Calculated properties

the study of a defect (r²SCAN, along one configuration coordinate) run on chalcopyrite magnesium germanium phosphide, antimony at the germanium position (Sb_Ge) finished: FWHM of the defect emission band at 300 K = 0.35 eV, HR factor of the defect = 14.6
r2SCAN run on (110)-oriented ScCuRa₂O₄ surface (space group P4/mmm, #123) finished: specific surface energy = 0.90 J m-2
r2SCAN run on ScGaO3 (space group P63cm) finished: magnetic moment = 0.00 μ_B/atom
r2SCAN run on Ru₃ZrO₈ (space group Immm, #71) finished: modulus of elasticity in shear = 93 GPa, Young's modulus = 246 GPa